Calculated properties

## CrFeF6 (R-3)
GGA-PBEsol results
remark: not the ground state
polycrystalline longitudinal sound velocity: 4.394 km s⁻¹
transverse wave speed cT in a polycrystalline solid: 3.105 km s⁻¹
θD from elastic constants: 429.9 K

## CoNi2Cu3Sn6 (R-3)
GGA-PBEsol results
polycrystalline longitudinal sound velocity: 4.500 km s⁻¹
transverse wave speed cT in a polycrystalline solid: 2.315 km s⁻¹
θD from elastic constants: 298.0 K

## ScAl4Sb2P3 (P1)
r²SCAN results
polycrystalline longitudinal sound velocity: 5.656 km s⁻¹
transverse wave speed cT in a polycrystalline solid: 2.903 km s⁻¹
θD from elastic constants: 332.4 K

## HfRuIrAl (F-43m)
PET-OMat-S (machine-learned potential) results
polycrystalline longitudinal sound velocity: 5.145 km s⁻¹
transverse wave speed cT in a polycrystalline solid: 2.858 km s⁻¹
θD from elastic constants: 380.3 K

## LiZrPdGa (F-43m)
PET-OMAD-S (machine-learned potential) results
polycrystalline longitudinal sound velocity: 4.882 km s⁻¹
transverse wave speed cT in a polycrystalline solid: 2.459 km s⁻¹
θD from elastic constants: 329.7 K

## TiNi2 (Fd-3m)
SevenNet-0 (machine-learned potential) results
polycrystalline longitudinal sound velocity: 5.908 km s⁻¹
transverse wave speed cT in a polycrystalline solid: 2.922 km s⁻¹
θD from elastic constants: 418.7 K

## MgScCuZn (F-43m)
SevenNet-l3i5 (machine-learned potential) results
polycrystalline longitudinal sound velocity: 4.981 km s⁻¹
transverse wave speed cT in a polycrystalline solid: 2.461 km s⁻¹
θD from elastic constants: 320.1 K

## HfTiGa2Sb2 (Imma)
GGA-PBEsol results
polycrystalline longitudinal sound velocity: 4.383 km s⁻¹
transverse wave speed cT in a polycrystalline solid: 2.391 km s⁻¹
θD from elastic constants: 293.8 K

## Ba2ZnSeO6 (Fm-3m)
AM05 results
polycrystalline longitudinal sound velocity: 5.431 km s⁻¹
transverse wave speed cT in a polycrystalline solid: 2.858 km s⁻¹
θD from elastic constants: 408.9 K

## Ti2TaCu3 (P2/m)
GGA-PBEsol results
polycrystalline longitudinal sound velocity: 4.790 km s⁻¹
transverse wave speed cT in a polycrystalline solid: 2.160 km s⁻¹
θD from elastic constants: 301.1 K

## FeRhNi4 (Amm2)
GGA-PBEsol results
polycrystalline longitudinal sound velocity: 6.040 km s⁻¹
transverse wave speed cT in a polycrystalline solid: 3.096 km s⁻¹
θD from elastic constants: 461.9 K

## Mg4InNbO8 (F-43m)
PET-MAD-S 1.6 (machine-learned potential) results
polycrystalline longitudinal sound velocity: 7.000 km s⁻¹
transverse wave speed cT in a polycrystalline solid: 3.774 km s⁻¹
θD from elastic constants: 557.2 K

## CsRb3TeSe (I212121)
N12 results
polycrystalline longitudinal sound velocity: 2.368 km s⁻¹
transverse wave speed cT in a polycrystalline solid: 1.251 km s⁻¹
θD from elastic constants: 113.5 K

## RbVN2 (Fd-3m)
PET-OMAD-S (machine-learned potential) results
polycrystalline longitudinal sound velocity: 6.339 km s⁻¹
transverse wave speed cT in a polycrystalline solid: 3.015 km s⁻¹
θD from elastic constants: 389.7 K

## SrCa5P3At3 (Cm)
GGA-PBEsol results
polycrystalline longitudinal sound velocity: 3.722 km s⁻¹
transverse wave speed cT in a polycrystalline solid: 2.163 km s⁻¹
θD from elastic constants: 228.6 K

## Ga6P3Sb2As (Cm)
GGA-PBEsol results
polycrystalline longitudinal sound velocity: 4.990 km s⁻¹
transverse wave speed cT in a polycrystalline solid: 2.894 km s⁻¹
θD from elastic constants: 335.9 K